DFT results

- a regular Si-N bond near the interface of nitrided SiO2 on 4H-SiC(11-20), 0.8 Å into the 4H-SiC from interface 1, total charge 0, reaction: among the atoms of Si-N + HF, a step that breaks F-H and forms Si-F and N-H: r²SCAN+rVV10 (remark: one path at one site in one model; a more direct path may be much lower; not checked against measurements) energy barrier from the initial state to the transition state 1.54 eV, energy of the transition state relative to the final state 1.09 eV
- aqueous conversion of [Ta(C3H2O4)(C3H3O4)(OH)2(H2O)] (distorted octahedral, singlet, ligand bound by 3 carboxyl O, protonated at carboxyl O) to [Ta(C3H2O4)(C3H3O4)(OH)2] (octahedral, singlet, ligand bound by 4 carboxyl O, protonated at carboxyl O), balanced by liquid water; ligand, in any protonation state: malonate: LC-ωPBE-D3(BJ)/SMD//B3LYP-D4 with no outer waters (remark: not checked against measurements) standard Gibbs energy change (ΔG°, 25 °C) -19.0 kJ/mol
- the reaction CH3C(CH)(CH3)NH2* → CH3C(C)(CH3)NH2* + H* on Ru(0001): harmonic transition-state theory on optB88-vdW//rev-vdW-DF2 (remark: the same calculation in rev-vdW-DF2 missed its lab check on barriers) log10 of the forward rate coefficient in s⁻¹ at 200 °C 11.0, log10 of the forward rate coefficient in s⁻¹ at 300 °C 11.4, log10 of the forward rate coefficient in s⁻¹ at 400 °C 11.7, log10 of the reverse reaction rate per site in s⁻¹ at unit coverages and 300 °C 6.4
- amorphous phase of Al2SiO5, reaction Si-O + H2O → Si-OH + H-O of one molecule with one Si-O bond, at one 1.61 Å bond picked for a low product, with the attacked Si bonded to 4 O, and the leaving O to 1 Si and 1 Al at an angle of 113° to the bond, in the product: r²SCAN+rVV10 (remark: a learned potential made the glass; other bonds change too) d(Si–O) between the attacked and leaving atoms 3.08 Å, Si···O separation of the attacked centre and the guest molecule's O 1.60 Å, internuclear distance r from the transferred H to the O of the attacking molecule 3.19 Å, distance between the leaving-group oxygen and the transferring hydrogen 0.96 Å